Crystal & Symmetry & System & Theory & Result \\
\hline
Cd3Zn2TeSe4 & Cm & - & r2SCAN+rVV10 & net magnetization 0.00 μ_B/atom \\
Cr2Si2O7 & C2/m & - & r2SCAN & formation enthalpy -2.66 eV/atom \\
Li4Ca3P4 & Immm & (110)-oriented surface & the study of adsorption in HSE06+D4 (starting from r2SCAN's structures) & HSE06-D4 adsorption energy of CO -0.95 eV \\
Ta8W & I4/mmm & (301) surface & r2SCAN+rVV10 & surface formation energy 2.96 J m⁻² \\